Simulation summary

Calculations on Cu3Au-type VIr3 ((111)-oriented single crystal, current in the (111) plane at 90° to [10-1], completely diffuse boundary scattering at the surfaces) with r2SCAN + a Boltzmann size-effect model (remark: not checked against measurements; its bulk resistivity comes from a calculation that missed its lab check) yield a resistivity of a 5 nm wide square wire at 295 K of 31.5 μΩ cm, a resistivity of a 10 nm wide square wire at 295 K of 21.3 μΩ cm and a resistivity of a 20 nm wide square wire at 295 K of 16.0 μΩ cm.